NbTa2NiN4 (Pnnm), double counting: fixed, bands: r2scan, kelvin: 600; r²SCAN+DMFT at 600 K with a fixed double counting, paramagnetic; paramagnetic DMFT band gap 0.0 eV